Computed values

| crystal | symmetry | case | functional | remark | result |
|---|---|---|---|---|---|
| NiTe | #160 | - | optB88-vdW | - | density of states within about 0.2 eV of the Fermi level 0.590 states/eV per atom |
| Ag5Al2(10-11) | #166 | slab thickness = 5.0 Å | vdW-DF-C09 | doubtful: the cells may differ in a second way, such as a distortion that only some of them made, so their differences needn't come from the stated change | density of states within about 0.2 eV of the Fermi level 0.326 states/eV per atom |
| W2Mo3 | - | (110) film, about 9 Å thick, with Nb for the outermost Mo | HSE06 | - | density of states within about 0.2 eV of the Fermi level 0.569 states/eV per atom |
| NbGe2(0001) | #181 | slab thickness = 13.5 Å | HSE06 | - | density of states within about 0.2 eV of the Fermi level 0.560 states/eV per atom |
| Rh8Co(001) | #139 | slab thickness = 3.7 Å | HISS | not the ground state | density of states within about 0.2 eV of the Fermi level 0.370 states/eV per atom; spin polarisation near the Fermi level -47.57 %; largest spin moment on one atom 2.195 μB |
| Sc6IrSb2 | P-62m | (10-10) surface, 6.6 Å film | rMS-RPBEl | - | density of states within about 0.2 eV of the Fermi level 1.055 states/eV per atom |
| PdAuSn | I4mm | (110) surface, 7.5 Å film | r2SCAN | - | density of states within about 0.2 eV of the Fermi level 0.407 states/eV per atom |
| Ag3In2Sn2 | #12 | - | OFR2 | - | density of states within about 0.2 eV of the Fermi level 0.334 states/eV per atom |
| SrZn2AlSi | #107 | - | PBEsol | - | density of states within about 0.2 eV of the Fermi level 0.225 states/eV per atom; shear modulus (Hill average) 48.80 GPa; Young's modulus (Hill average) 117.4 GPa; elastic constant C11 118.1 GPa; elastic constant C12 29.28 GPa; elastic constant C13 42.27 GPa |
| Hf3Zr3AuSb2(10-10) | #189 | slab thickness = 20.0 Å | PBEsol | - | density of states within about 0.2 eV of the Fermi level 0.881 states/eV per atom |
| Mg2Pd5Al(100) | #55 | slab thickness = 10.8 Å | r2SCAN | - | density of states within about 0.2 eV of the Fermi level 0.293 states/eV per atom |
| SrNi2Ge2 | I4/mmm | (101) surface, 15.3 Å film | PBEsol | - | density of states within about 0.2 eV of the Fermi level 0.560 states/eV per atom |